DFT results

Within r2SCAN+rVV10, the etch step (*Si)SiH2Cl + H2O(g) → *SiH + SiH2Cl(OH)(g) (H2O breaking the last Si-Si back bond) on Si(111) with one H on each top Si atom (simulation cell with a 1.15 nm² cross-section parallel to the surface) (remark: this method missed its lab check on barriers) is found to have an activation barrier relative to the adsorbed state of 1.31 eV, a ΔE_TS (relative to the separated reactants) of 1.10 eV, an activation energy of the reverse reaction, measured from the adsorbed products of 1.98 eV and a maximum energy climb along the path through desorption, from any state to a later one of 1.31 eV.
The reaction O-H* + SiHCl3 → O-SiHCl2* + HCl on model SiOCH: methylated a-SiO2, 2.8 Si-CH3 nm⁻², 1.4 OH nm⁻² (cell footprint 1.45 nm²) was studied in optB88-vdW//r2SCAN+rVV10 (remark: r2SCAN+rVV10 missed its lab check on barriers; a higher saddle may lie on the way; one patch of a glass that a learned potential made; the slab may have a lower form), where its activation energy from the adsorbed state equals 0.96 eV and its saddle-point energy relative to the isolated reactants equals 0.31 eV.
The etch step (*N)2(*NH)SiF + HCl(g) → (*N)(*NH)SiClF + *NH (HCl breaking the Si-N back bond (to *N)) on β-Si3N4(0001) with 6.0 × 10¹⁴ OH/cm² and 6.0 × 10¹⁴ NH/cm² (computational cell spanning 1.50 nm² in the surface plane) was studied in RPBE//r2SCAN+rVV10 (remark: r2SCAN+rVV10 missed its lab check on barriers; the surface is metastable, as it has a lower form), where its activation barrier relative to the adsorbed reactants equals 1.93 eV, its ΔE_TS vs. isolated reactants equals 1.96 eV, its reverse barrier from an intermediate equals 0.23 eV and its overall E_a (max. rise from any state to a later state) equals 1.96 eV.
The reaction H* + Br* → HBr(g) (recombinative desorption) at the two atoms of one dimer (Si-H and Ge-Br) on otherwise H-covered Si(001)-2×1 (2.36 nm² cell) was studied in rev-vdW-DF2//r2SCAN+rVV10 (remark: r2SCAN+rVV10 missed its lab check on barriers; the saddle may be that of another motion), where its reaction barrier equals 2.25 eV, its reverse reaction barrier relative to the adsorbed product state equals 0.02 eV and its overall barrier height, largest energy difference between any state and a later, higher one, counting desorption equals 2.41 eV.